DFT results

At the ωB97X-D3(BJ) level, the transition state of the gas-phase protolysis Ti(N(CH3)2)4 + CH3CH(CH3)OH → Ti(CH3CH(CH3)O)(N(CH3)2)3 + HN(CH3)2 (singlet path) shows a length of the breaking Ti–N bond of 2.10 angstrom, a Ti-N Mayer bond order (breaking bond) of 0.70, a length of the breaking H–O bond of 1.10 angstrom, a H-O Mayer bond order (breaking bond) of 0.62, a forming Ti–O bond length of 2.19 angstrom and a BO_Mayer(Ti–O) of the forming bond of 0.41.